Calculated properties

r2SCAN meta-GGA run on AgBiW2O8 in C2/m finished: unit cell dimension a = 10.20 Å, b lattice parameter = 11.06 Å, unit cell dimension c = 7.272 Å
DFT (PBEsol) run on Ti4IrCo in P4/mmm finished: unit cell dimension a = 2.998 Å, unit cell dimension c = 9.554 Å, mass density = 8.559 g/cc, mean nearest-neighbour (NN) spacing = 2.611 Å, average distance from Ir to its 8 nearest neighbors = 2.654 Å